The etch step (*Si)3Si• + COF2(g) → (*Si)3SiF + COF(g) (the dangling bond taking F from COF2) on Si(111), with one H on each top Si atom (1.15 nm² cell) was studied in r²SCAN+rVV10 (remark: not checked against measurements), where its reactant adsorption energy (negative if bound) equals -0.20 eV, its ΔE_rxn with reactants and products at infinite separation equals -0.52 eV, its reaction energy ΔE_r (free reactants to adsorbed products, desorption excluded) equals -0.70 eV and its E_des of the gaseous product equals 0.18 eV.

Within r²SCAN+rVV10, the etch step (*O)SiF3 + H2O(g) → *OH + SiF3(OH)(g) (H2O breaking the last Si-O back bond; once the site has reacted with 1 HF) on non-crystalline SiO2 bearing 4.1 fluorine atoms per nm² (Si site, reactant r(Si-F) = 1.56, 1.57, 1.57 Å and r(Si-O) = 1.61 Å, rupture of the 1.61 Å bond, A_cell = 1.45 nm²) (remark: not checked against measurements; one patch of a glass that a learned potential made; one site of one small amorphous model; the surface is metastable, as it has a lower form) is found to have a reactant adsorption energy (negative if bound) of -0.36 eV, a ΔE_rxn with reactants and products at infinite separation of 0.15 eV, a net energy change from separated reactants to separated products at the best site located of 0.09 eV, a reaction energy ΔE_r (free reactants to adsorbed products, desorption excluded) of -0.53 eV and an E_des of the gaseous product of 0.68 eV.